Simulation summary

Ba1 Sb1 Y1 (space group No. 139) by HSE06 (remark: doubtful: it includes the strain energy of another functional's geometry) => heat of formation -0.98 eV/atom
Hf3 N6 Ta2 W1 (space group No. 156) by PBEsol => heat of formation -1.39 eV/atom
Pd1 Se1 (space group No. 194) by vdW-DF2 => heat of formation -0.23 eV/atom
Cd2Zn2Se3Te (space group C2) by r2SCAN => heat of formation -0.73 eV/atom
Al1 As1 Ni5 (space group No. 123) by PET-OMat-S (machine-learned potential) => heat of formation -0.35 eV/atom
Ir1 Nb4 Ti5 (space group No. 123) by HSE06 (remark: doubtful: it relaxed to a cell whose proportions differ from the given one's by over 8%) => heat of formation -0.12 eV/atom
Ag1 Al1 K1 S4 Tl1 (space group No. 82) by r2SCAN => heat of formation -0.77 eV/atom
C16 Co2 F24 Se8 (space group No. 2) by r2SCAN (remark: doubtful: it includes the strain energy of another functional's geometry) => heat of formation -1.06 eV/atom
AuNi2VS4 (space group P-42m) by PET-OMat-S (machine-learned potential) => heat of formation -0.53 eV/atom
Bi2 Ca1 In2 (space group No. 194) by MACE-MPA-0 (machine-learned potential) => heat of formation -0.30 eV/atom
Pt1 S8 Sn2 Ta1 (space group No. 10) by rev-vdW-DF2 => heat of formation -0.59 eV/atom
Ni5 Si1 (space group No. 189) by PBEsol => heat of formation -0.33 eV/atom
Fe5 Ga1 Ti4 (space group No. 123) by MS1 => heat of formation -0.45 eV/atom
Mo1 Nb1 Se4 (space group No. 51) by GAM (remark: doubtful: it includes the strain energy of another functional's geometry) => heat of formation -0.32 eV/atom
LaTa2Si2C (space group P4/mmm) by PBEsol => heat of formation -0.65 eV/atom
Ba1 Mo1 O6 Sb1 (space group No. 163) by r2SCAN => heat of formation -2.26 eV/atom
Co7 Cu5 (space group No. 156) by LDA (remark: doubtful: it includes the strain energy of another functional's geometry) => heat of formation 0.08 eV/atom
Ni1 Ti7 (space group No. 229) by PET-OMat-S (machine-learned potential) => heat of formation 0.02 eV/atom
S4 Se2 Sn3 Zn3 (space group No. 12) by PBEsol => heat of formation -0.43 eV/atom
Zr5Zn2C3 (space group R-3m) by PBEsol => heat of formation -0.64 eV/atom
K2 N6 Ta1 Zr1 (space group No. 225) by HSE06 => heat of formation 0.58 eV/atom
Au4 Cu3 Pt1 (space group No. 47) by r2SCAN+SOC (remark: doubtful: it includes the strain energy of another functional's geometry) => heat of formation -0.05 eV/atom
PdIn2 (space group Fm-3m) by AM05 => heat of formation -0.40 eV/atom
Zr3TiS8 (space group Cmmm) by r2SCAN+rVV10 (remark: doubtful: it includes the strain energy of another functional's geometry) => heat of formation -1.67 eV/atom
ordered Cd0.75Hg0.25Se0.5Te0.5 (space group No. 38) by AM05 (remark: doubtful: it includes the strain energy of another functional's geometry) => heat of formation -0.39 eV/atom
Be1 Se5 Zn4 (space group No. 82) by PBEsol+D3(BJ) => heat of formation -0.63 eV/atom
Sn3SeSTe (space group C2/c) by PBEsol => heat of formation -0.36 eV/atom
LaCoSn6 (space group P4/mmm) by HSE06 => heat of formation -0.02 eV/atom
Al2 In1 P1 Sb2 (space group No. 8) by OFR2 (remark: doubtful: it includes the strain energy of another functional's geometry) => heat of formation -0.28 eV/atom
Al8 Co1 Ni4 Ti1 (space group No. 10) by r2SCAN => heat of formation -0.56 eV/atom
Fe2 Mn1 Pd5 Pt2 (space group No. 123) by MACE-MPA-0 (machine-learned potential) => heat of formation -0.12 eV/atom
ordered Zn0.875Hg0.125Se0.875Te0.125 (space group No. 156) by TM (remark: doubtful: it includes the strain energy of another functional's geometry) => heat of formation -0.49 eV/atom